First-principles data

| compound | system | functional | remark | isotropic ¹⁷⁷Hf hyperfine coupling a [MHz] | axial ¹⁷⁷Hf hyperfine coupling b (A∥ = a + 2b) [MHz] |
|---|---|---|---|---|---|
| baddeleyite-type HfO₂ | Sn–La defect pair (Sn_Hf–La_Hf), charge 0, spin 1/2, about C1 symmetry, nucleus: Hf with 7 O at 2.00 to 2.34 Å, 2.17 Å from the atom with the most spin | PBEsol on HSE06 geometries | the isotropic part lacks core polarization | -15.5 | -0.71 |